Calculated properties

Formula	System	Method	Remark	Result
H2O2* dissociation to OOH* and H* on the Mo(110) surface at a Cp precoverage of 2.3 nm⁻²	periodic surface cell of 1.75 square nanometres	r²SCAN+rVV10//rev-vdW-DF2	the same calculation in rev-vdW-DF2 missed its lab check on clean surfaces' barriers; only an estimate, as no saddle converged; a reactant or product has no intact minimum	transition-state energy relative to the gas-phase reactant -1.71 eV
HCHO(ads) → HCO(ads) + H(ads) on Ru(0001) with 1.3 nm⁻² of preadsorbed 2,4-dimethylpentadienyl	1.59 nm² cell, dmpd: 2,4-dimethylpentadienyl	r²SCAN+rVV10//rev-vdW-DF2	the same calculation in rev-vdW-DF2 missed its lab check on clean surfaces' barriers; any barrier to entering the layer is left out	transition-state energy relative to the gas-phase reactant -1.41 eV
dissociation of adsorbed O2 into 2 adsorbed O atoms on Rh(211) at an EtCp coverage of 1.7 nm⁻²	periodic surface cell of 1.78 square nanometres	r²SCAN+rVV10//rev-vdW-DF2	the same calculation in rev-vdW-DF2 missed its lab check on clean surfaces' barriers; any barrier to entering the layer is left out; the slab's lower magnetic state isn't used	transition-state energy relative to the gas-phase reactant -2.03 eV
reaction Si2Cl6* → 2 SiCl3* on Si-terminated PtSi(011) (axes b < a < c) precovered with 17.7 Pt per nm²	periodic surface cell of 1.58 square nanometres	RPBE//rev-vdW-DF2	a lower path, on which other bonds change too, may exist; only an estimate, as no saddle converged	transition-state energy relative to the gas-phase reactant 1.53 eV
reaction Ir(EtCp)(chd)* → Ir(chd)* + (EtCp)* on Ir(111) precovered with 5.6 NH per nm²	1.61 nm² cell, chd: 1,3-cyclohexadiene	RPBE//rev-vdW-DF2	counts from the reactant's rearranged layer; the top may be too high, as its layer is in a higher form than the reactant's; the search may have missed a lower arrangement of the layer; the path may rise further; only an estimate, as no saddle converged	transition-state energy relative to the gas-phase reactant 2.49 eV
reaction NiCp(NO)* → Ni(Cp)* + NO* on Al/Ni-terminated NiAl(110) precovered with 3.0 (Cp) per nm²	periodic surface cell of 1.64 square nanometres	rev-vdW-DF2	this method missed its lab check on clean surfaces' barriers; any barrier to entering the layer is left out	transition-state energy relative to the gas-phase reactant -0.67 eV
reaction Al(N(CH3)2)3* → Al(N(CH3)2)2* + N(CH3)2* on Al-terminated θ-CuAl2(001) precovered with 1.1 iPr-amd per nm²	1.83 nm² cell, iPr-amd: N,N'-diisopropylacetamidinate	rev-vdW-DF2	this method missed its lab check on clean surfaces' barriers	transition-state energy relative to the gas-phase reactant -1.53 eV; ΔETS relative to the clean surface (gas-phase reference for both) 0.29 eV
reaction Ni(CO)4* → Ni(CO)3* + CO* on Ni-terminated δ-Ni2Si(100) (axes b < a < c) precovered with 7.6 H per nm²	periodic surface cell of 1.05 square nanometres	rev-vdW-DF2	this method missed its lab check on clean surfaces' barriers; the barrier may be too high, as the path starts above the reactants' lowest state; the layer rearranges into a higher form than its reference, and a lower one may exist	transition-state energy relative to the gas-phase reactant -1.31 eV
elementary step *SiH3N(C(CH3)(NCH(CH3)2))(CH(CH3)2) → *iPr-amd + *SiH3 on CoSi2(110) (Co/Si-terminated)	iPr-amd: N,N'-diisopropylacetamidinate	r²SCAN+rVV10//rev-vdW-DF2	the same calculation in rev-vdW-DF2 missed its lab check; the path may rise further; it probably has a faster way to split; only an estimate, as no saddle converged	transition-state energy relative to the gas-phase reactant -0.98 eV
reaction AlH3(N(CH3)3)* → AlH2(N(CH3)3)* + H* on Al-terminated Al3Ta(110) precovered with 7.2 Cl per nm²	periodic surface cell of 1.4 square nanometres	optB88-vdW//rev-vdW-DF2	the same calculation in rev-vdW-DF2 missed its lab check on clean surfaces' barriers; the layer has a lower arrangement that the search missed; the surface itself rearranges; may include a further rebuilding of the surface	transition-state energy relative to the gas-phase reactant -1.53 eV